We ran r2SCAN meta-GGA on Bi7O18Ta3 [C2/m, monoclinic] and found that its hole effective mass along the c axis is 1.7 m_e, its hole mass along the b-axis is 6.7 m_e and its hole effective mass along a* is 17 m_e.
We ran r2SCAN meta-GGA on AlBiGeO5 [C2/c, monoclinic] and found that its hole mass along the b-axis is 0.78 m_e, its hole effective mass at 14° from the a* axis is 1.1 m_e and its hole effective mass at 14° from the c axis is 5.0 m_e.
We ran r2SCAN meta-GGA on niobium dioxide (NbO2) [P21/c, monoclinic] and found that its hole effective mass at 23° from the a axis is 1.9 m_e, its hole mass 23° off the ab-plane normal is 7.2 m_e and its hole mass along the b-axis is 10 m_e.
We ran r2SCAN+rVV10 on Br3InLiNa [P21/m, monoclinic] and found that its hole effective mass at 2° from the a axis is 1.3 m_e, its hole mass along the b-axis is 3.4 m_e and its hole mass 2° off the ab-plane normal is 18 m_e.
When Rb3ScNb2O8 [P-3m1] is calculated with r2SCAN meta-GGA, the hole effective mass in the ab plane is 3.3 m_e and the hole effective mass along the c axis is 3.1 m_e.
We ran r2SCAN+rVV10 on AgI5Tl3 [P-62c, hexagonal] and found that its hole effective mass in the ab plane is 1.6 m_e and its hole effective mass along the c axis is 1.0 m_e.
When Ag2CuAlO4 [P2/m] is calculated with r2SCAN meta-GGA, the hole mass along the b-axis is 0.96 m_e, the hole effective mass at 10° from the c axis is 1.1 m_e and the hole effective mass at 10° from the a* axis is 7.7 m_e.
We ran r2SCAN meta-GGA on Bi3Cl2KO4 [Cmcm, orthorhombic] and found that its hole effective mass along the c axis is 2.0 m_e, its hole mass along the b-axis is 2.2 m_e and its effective mass of holes in the a direction is 3.1 m_e.
When C14H14BrNO4 [P21, monoclinic] is calculated with r2SCAN+rVV10, the hole mass along the b-axis is 42 m_e.
When SnGeS2 [Pmn21] is calculated with r2SCAN+rVV10, the hole effective mass along the c axis is 0.30 m_e, the effective mass of holes in the a direction is 0.36 m_e and the hole mass along the b-axis is 2.5 m_e.
We ran r2SCAN+U on MnO21P6Ta2 [P21/c, monoclinic] and found that its hole mass along the b-axis is 18 m_e.
We ran r2SCAN meta-GGA on beta-Y2NCl3 [C2/m] and found that its hole mass along the b-axis is 0.90 m_e.
When AgGd5S8 [I-4, tetragonal] is calculated with r2SCAN meta-GGA, the hole effective mass in the ab plane is 0.93 m_e and the hole effective mass along the c axis is 12 m_e.
We ran r2SCAN+rVV10 on C12H19NO7 [P21, monoclinic] and found that its hole effective mass m_h* at 4° to the [10−1] axis is 4.0 m_e and its hole effective mass m_h* at 11° to the [101] axis is 25 m_e.
When Br9KMn3Rb2 [R-3m, rhombohedral] is calculated with r2SCAN+U+rVV10, the hole effective mass in the ab plane is 2.4 m_e.
When FeInLa3S7 [P63, hexagonal] is calculated with r2SCAN meta-GGA, the hole effective mass in the ab plane is 47 m_e and the hole effective mass along the c axis is 1.7 m_e.